PBEsol predicts that a substitutional Al impurity at the As site (site 2 of 3) in tetragonal La2Co3CuAs4 (lanthanum cobalt copper arsenide) in P-4m2 (12.5% Al doping) has a near-Fermi-level density of states (DOS, window half-width ≈ 0.4 eV) of 0.685 states/eV per atom, a near-EF spin polarization of -16.58 %, a M_tot per cell of 1.426 μ_B and a maximum site-projected spin moment of 0.673 μ_B.

r2SCAN gives a neutral missing N atom (next to 1 Al) in trigonal AlInNSb in P3m1 (32 atoms/cell) a greatest distance moved by any host atom of 0.552 Å.

HSE06 predicts that a slab cut parallel to the (11-20) plane of Pt2PdTe6 (platinum palladium telluride) (t_film ≈ 10 Å, surface ∥ parent {10-10}_hex, S replacing the outermost Te) has a work function of 5.73 eV.

HSE06 gives orthorhombic AsBa4H2Sb in Imma a theoretical Eg of 1.26 eV.

HSE06 predicts that the (110) surface of cubic ScHfIrCo intermetallic in F-43m (thickness t = 9.0 Å) has a work function of 4.14 eV.

r2SCAN gives the (010) surface of monoclinic Bi3InS6 (bismuth indium sulfide) in P21/m (thickness t = 4.0 Å) (remark: doubtful: it includes the strain energy of another functional's geometry) a surface energy of 0.24 J m⁻².

r2SCAN+rVV10 predicts that Fe substituting for Ti in half-Heusler TiPtGe in F-43m (1 in 8) has a M_tot per cell of 4 μ_B and a maximum site-projected spin moment of 3.532 μ_B.

TM gives a substitutional Ta impurity at the Al site in tetragonal NiAl2O4 (nickel aluminum oxide) in I41/amd (1 of 8 replaced) (remark: doubtful: it includes the strain energy of another functional's geometry) a substitution energy of 1.27 eV.

PBEsol gives the (10-10) surface of hexagonal Sc6RuGe2 (scandium ruthenium germanide) in P-62m (thickness t = 12.5 Å) a near-Fermi-level density of states (DOS, window half-width ≈ 0.2 eV) of 0.936 states/eV per atom.

HSE06 predicts that Li substituting for Cu in chalcopyrite CuAlS2 in I-42d (1 in 10) has a theoretical maximum gap around the Fermi energy of 3.249 eV and a theoretical energy separation between the highest filled and lowest empty states of 3.249 eV. Measurements on undoped CuAlS2 (chalcopyrite, I-42d) find a band gap of 3.49 eV (direct).

BLYP predicts that Sn2Ge7Si3 in Cm (remark: doubtful: it includes the strain energy of another functional's geometry) has an E_f of 0.16 eV/atom.

SCAN predicts that monoclinic BaPbAl4O8 (barium lead aluminum oxide) in Pm (remark: doubtful) has an orientationally averaged effective hole mass (harmonic average) of 1.700 m_e.

r2SCAN+rVV10 predicts that a neutral missing Cu atom in tetragonal CrCuAl intermetallic in P4/nmm (pure-element reservoirs, 24-atom supercell) has an E_f of 0.97 eV.

optB86b-vdW gives rhombohedral CHf2N in R3m a near-Fermi-level density of states (DOS, window half-width ≈ 0.4 eV) of 0.331 states/eV per atom.

PBEsol predicts that Cs2SCl4Br2 in I4/mmm has an orientationally averaged effective hole mass (harmonic average) of 2.066 m_e, a polycrystalline shear modulus in the Voigt-Reuss-Hill approximation of 6.71 GPa, a VRH Young's modulus of 16.92 GPa, an elastic stiffness coefficient c11 of 23.03 GPa and an elastic stiffness coefficient c12 of 5.90 GPa.

HSE06 gives a neutral missing C atom (next to 6 Nb) in trigonal CNbSnV in P-3m1 (32 atoms/cell) a near-Fermi-level density of states (DOS, window half-width ≈ 0.4 eV) of 0.432 states/eV per atom.

PBEsol predicts that Cr2Fe5 in I4/mmm has an atomic volume of 10.9 Å3/atom.

HSE06 predicts that the (100) surface of tetragonal Hg2S4Si in I-42m (thickness t = 8.7 Å) has a theoretical min. direct gap of 3.144 eV.

r2SCAN+D3(BJ) predicts that a substitutional Te impurity at the Se site (site 1 of 4) in 6R-Se2Ta (1 of 16 replaced) (remark: doubtful: the cells may differ in a second way, such as a distortion that only some of them made, so their differences needn't come from the stated change) has a near-Fermi-level density of states (DOS, window half-width ≈ 0.4 eV) of 0.497 states/eV per atom.

rMS-RPBEl gives rhombohedral CGeTi2 in R-3m a near-Fermi-level density of states (DOS, window half-width ≈ 0.4 eV) of 0.520 states/eV per atom.

r2SCAN gives monoclinic PtSSeSnTe4Zr in Cm a polycrystalline shear modulus in the Voigt-Reuss-Hill approximation of 15.26 GPa, a VRH Young's modulus of 37.62 GPa, a largest normal-mode wavenumber at the simulation cell's Brillouin-zone center of 365.0 1/cm, a Poisson's ratio from the Hill-averaged bulk and shear moduli of 0.233, a longitudinal sound speed in the polycrystalline material of 2.576 km/s and a transverse elastic wave velocity in the polycrystal of 1.520 km/s.

SevenNet-l3i5 (machine-learned potential) predicts that the (0001) surface of hexagonal Ru3Co intermetallic in P63/mmc (thickness t = 4.2 Å) has a surface energy of 2.56 J m⁻².

rVV10 gives triclinic IS8Se18 in P1 (dopants on nearby sites) a defect–defect interaction energy (negative if attractive) of -0.806 eV.

B1WC predicts that orthorhombic Cu2MgS4Si in Pmn21 has a theoretical maximum gap around the Fermi energy of 2.957 eV and a theoretical energy separation between the highest filled and lowest empty states of 2.957 eV. As measured, Cu2MgS4Si (Pmn21) has a band gap of 3.2 eV (orthorhombic).